HSE06 run on As dangling bond (backed by one As, one Ga and one In) with added F near the interface of Al2O3 on As-terminated In0.5Ga0.5As(001), 1.3 Å inside In0.5Ga0.5As from interface 2, where its bottom As-terminated (001) surface meets Al2O3 (remark: one site in one model; a lower structure may be missing; the passivant doesn't stay bonded at the defect; the defect moves or rebonds away from this site; this method missed its lab check) finished: transition level above valence band of In0.5Ga0.5As (-1/-2) = 0.27 eV